{"formula": "MgZnO2", "sg": "Pmc21", "case": "Nb on Mg's site, an ordered alloy", "xc": "r2SCAN", "remark": "the spin is unsure", "number of unpaired electrons (q = +3)": 0.0, "number of unpaired electrons (q = +2)": 1, "number of unpaired electrons (q = +1)": 2, "m_loc(Nb), q = +2, PAW-sphere projection [μ_B]": 0.75, "m_loc(Nb), q = +1, PAW-sphere projection [μ_B]": 0.91}
{"formula": "PF3-precovered (3.7 nm⁻²), Si-terminated Mo3Si(110) with adsorbed SiH3SiHSiH3", "case": "supercell area of 1.35 nm²", "xc": "optB88-vdW//rev-vdW-DF2", "remark": "the same calculation in rev-vdW-DF2 missed its lab check on clean surfaces; the layer rearranges into a higher form than its reference, and a lower one may exist; an adsorbate has partly split", "change in adsorbate binding energy from the clean surface (positive = weakened, negative = strengthened) [eV]": 0.69}